Ru60Al15C25 as a non-crystalline solid, prepared by the melt-quenching technique by DFT (PBEsol) (remark: some light atoms bonded to each other; not fully relaxed; a learned potential made the glass) -> typical distance from Al to the nearest atom of the same element 2.84 angstrom, typical nearest-neighbour distance from Al to C 2.43 angstrom, typical nearest-neighbour distance from Al to Ru 2.51 angstrom, typical distance from C to the nearest atom of the same element 2.88 angstrom, typical nearest-neighbour distance from C to Ru 1.98 angstrom, typical distance from Ru to the nearest atom of the same element 2.63 angstrom
cubic NiAl [Pm-3m], randomly placed Ga atoms on Al sites, concentration 50% on the aluminum sublattice, 25.0 per 100 sites overall by DFT (PBEsol) -> typical d_NN(Al–Al) 2.85 angstrom, typical nearest-neighbor distance from Al to Ga 2.85 angstrom, typical nearest-neighbor distance from Al to Ni 2.47 angstrom, typical d_NN(Ga–Ga) 2.88 angstrom, typical nearest-neighbor distance from Ga to Ni 2.47 angstrom, typical d_NN(Ni–Ni) 2.85 angstrom